- MnTl2Cl5 (P4/mmm, tetragonal): r2SCAN+U fit to orders, Monte Carlo T_N from exchange constants fitted to spin-configuration energies 71 K
- Ti2B5 (C2/m): PBE V/N 8 Å³/atom
- CdPbOCl2 (P2_1/m, monoclinic): r2SCAN V/N 25 Å³/atom
- NaSbSe2 (C2/c, monoclinic): HSE06 with spin-orbit coupling offset of the lowest direct bandgap above the fundamental bandgap (HSE06 hybrid functional with spin–orbit interaction) 0.01 eV, HSE06 energy gap without minus with spin-orbit interaction 0.04 eV